DFT results

## Cu2WTe4 in Pban
r2SCAN+rVV10 results
V/N: 28.0 Å^3/atom

## trigonal Hf$_{5}$TiC$_{6}$ in P$\bar{3}$m1
DFT (r2SCAN) results
calculated density: 11.56 g/cm³
formation energy ΔE$_{cp}$ relative to the most competing phases: 24 meV/atom
energy of cohesion: 7.89 eV per atom
D(E$_{F}$): 0.12 per eV per atom